First-principles data

Calculations on Y3Pd4As4 [Immm, orthorhombic] with r2SCAN yield an energy of formation of -1.1 eV/atom.
Calculations on Ba3MgSi2O8 [P-3m1, trigonal] with r2SCAN yield an energy of formation of -3.2 eV/atom.
With r2SCAN, we obtain for CePtSb [F-43m, cubic] an energy of formation of -1.3 eV/atom.
Calculations on Bi3IrO7 [Cmcm, orthorhombic] with r2SCAN yield an energy of formation of -1.1 eV/atom.